Simulation summary

- Ni4PdCoFe2 [Pmmm]: PBE DOS near EF (about ±0.2 eV) 0.679 states/eV per atom, spin polarization around the Fermi energy -56.98 %, max. atomic spin moment ms 2.852 Bohr magnetons
- CrB-type AlHf: PBE DOS near EF (about ±0.2 eV) 0.557 states/eV per atom, Fermi-surface average of vF 4.946 10⁵ m/s
- AgInB2C2 [P-3m1]: rev-vdW-DF2 DOS near EF (about ±0.2 eV) 0.179 states/eV per atom
- Y2TbO4Cl [P4/mmm], at 3 gigapascals: PBE DOS near EF (about ±0.2 eV) 0.664 states/eV per atom, spin polarization around the Fermi energy -94.09 %, max. atomic spin moment ms 5.865 Bohr magnetons